Calculated properties

r²SCAN predicts that WNiIr2 (I4/mmm, no. 139) has a wavelength of the reflectance dip of 540 nm and a R at the reflectance dip of 54 %.
r2SCAN+rVV10 predicts that Sr3Ag2Sb4 (C2/m) has a wavelength of the reflectance dip of 530 nm and a R at the reflectance dip of 36 %.
r²SCAN predicts that ZrGa2Al6 (C2/m, no. 12) has a wavelength of the reflectance dip of 700 nm and a R at the reflectance dip of 69 %.
r²SCAN predicts that Hf4AuAlN2 (P-6m2) has a wavelength of the reflectance dip of 540 nm and a R at the reflectance dip of 48 %.
r²SCAN gives La2MgAu4Si3 (P-4m2) a wavelength of the reflectance dip of 720 nm and a R at the reflectance dip of 45 %.
r2SCAN+rVV10 predicts that Rb(NH3)2Se (C2/c, no. 15) has a wavelength of the reflectance dip of 550 nm and a R at the reflectance dip of 6 %.
r²SCAN predicts that InSn5 (Cmmm, no. 65) has a wavelength of the reflectance dip of 700 nm and a R at the reflectance dip of 82 %.
r2SCAN+U predicts that Cu3MgFe2O8 (R-3m) has a wavelength of the reflectance dip of 680 nm and a R at the reflectance dip of 20 %.
r²SCAN gives TmPdSn (P-62m) a wavelength of the reflectance dip of 470 nm and a R at the reflectance dip of 41 %.
r²SCAN gives Fr2K(CO3)2 (C2/m, no. 12) a wavelength of the reflectance dip of 590 nm and a R at the reflectance dip of 2 %.
r²SCAN predicts that Ba2Ir2Sn2B (C2/m, no. 12) has a wavelength of the reflectance dip of 630 nm and a R at the reflectance dip of 37 %.
r²SCAN gives Sr3Cu2In9 (Immm, no. 71) a wavelength of the reflectance dip of 620 nm and a R at the reflectance dip of 61 %.
r²SCAN predicts that Ca4Ag3Sn (R-3m, no. 166) has a wavelength of the reflectance dip of 470 nm and a R at the reflectance dip of 36 %.
r²SCAN predicts that Ni2Si3 (P63/mmc, no. 194) has a wavelength of the reflectance dip of 570 nm and a R at the reflectance dip of 39 %.
r2SCAN+rVV10 gives NbBS (R-3m, no. 166) a wavelength of the reflectance dip of 730 nm and a R at the reflectance dip of 37 %.
r²SCAN gives YbHg3 (P63/mmc) a wavelength of the reflectance dip of 650 nm and a R at the reflectance dip of 65 %.
r2SCAN+rVV10 gives PrAs (P4/mmm, no. 123) a wavelength of the reflectance dip of 460 nm and a R at the reflectance dip of 45 %.
r²SCAN gives V2C (P-3m1) a wavelength of the reflectance dip of 670 nm and a R at the reflectance dip of 54 %.
r²SCAN gives Cu2Al (I4/mmm) a wavelength of the reflectance dip of 530 nm and a R at the reflectance dip of 42 %.
r²SCAN gives ordered PdGe0.25Si0.75 (Pm, no. 6) a wavelength of the reflectance dip of 740 nm and a R at the reflectance dip of 48 %.
r2SCAN+rVV10 predicts that Sb2Se (C2/m, no. 12) has a wavelength of the reflectance dip of 670 nm and a R at the reflectance dip of 67 %.
r²SCAN predicts that SrNiAlSi2 (I-4m2, no. 119) has a wavelength of the reflectance dip of 460 nm and a R at the reflectance dip of 42 %.
r²SCAN predicts that La6CuAu5 (Immm, no. 71) has a wavelength of the reflectance dip of 750 nm and a R at the reflectance dip of 54 %.
r2SCAN+rVV10 predicts that Sr2CaAuN (P4/mmm, no. 123) has a wavelength of the reflectance dip of 560 nm and a R at the reflectance dip of 17 %.
r²SCAN predicts that Ba3ZnAl4 (Pmmn, no. 59) has a wavelength of the reflectance dip of 390 nm and a R at the reflectance dip of 47 %.
r²SCAN gives TiMoC2 (R3m, no. 160) a wavelength of the reflectance dip of 460 nm and a R at the reflectance dip of 48 %.
r²SCAN predicts that Y2NiIr (Fm-3m, no. 225) has a wavelength of the reflectance dip of 420 nm and a R at the reflectance dip of 35 %.
r²SCAN predicts that MnNiZn2 (Fm-3m, no. 225) has a wavelength of the reflectance dip of 480 nm and a R at the reflectance dip of 41 %.
r²SCAN gives Ta2Cu (I4/mcm, no. 140) a wavelength of the reflectance dip of 420 nm and a R at the reflectance dip of 50 %.
r²SCAN predicts that La2RuAu (P4/mmm, no. 123) has a wavelength of the reflectance dip of 670 nm and a R at the reflectance dip of 52 %.
r²SCAN predicts that CaCu2BS4 (I-42m) has a wavelength of the reflectance dip of 720 nm and a R at the reflectance dip of 11 %.
r²SCAN predicts that Y2PdAg (Fm-3m, no. 225) has a wavelength of the reflectance dip of 420 nm and a R at the reflectance dip of 24 %.